Simulation summary

rev-vdW-DF2//r2SCAN+rVV10 run on dimer-reconstructed Si(100)-(2×1) surface with each dimer atom capped by one Cl, etch step Cl2(g) → Cl (held as an anion, near the surface but with no covalent bond to it) + Cl (on the site's own Si and its neighbour Ge), with the surface's Si-Ge (the named bond) parted (the first reaction of Cl2 near the Si-Ge dimer bond of (*Ge)2(*GeCl)SiCl; Ge in place of three of the site's Si neighbours), 1.18 nm² cell (remark: not checked against measurements) finished: pre-reaction adsorption energy, negative for a bound state = -0.19 eV, product energy with respect to the separated reactants = -0.14 eV
r2SCAN+rVV10 run on a-SiO2 surface, OH coverage 4.1 nm⁻², reaction O-Si(nPr)(OMe)2* + H2O → O-Si(nPr)(OH)(OMe)* + MeOH (co-reactant's ligand exchange; following O-H* + Si(nPr)(OMe)3 → O-Si(nPr)(OMe)2* + MeOH; the grafted Si is bonded to one O of the surface), 1.45 nm² cell (remark: not checked against measurements; one patch of a glass that a learned potential made) finished: adsorption energy prior to reaction, negative for binding = -0.41 eV, overall reaction energy, from separated reactants to separated products = 0.12 eV, reaction energy for the lowest-energy site found, between separated reactants and separated products = 0.06 eV, reaction energy from separated reactants to adsorbed products, before desorption = -0.21 eV, product desorption energy = 0.33 eV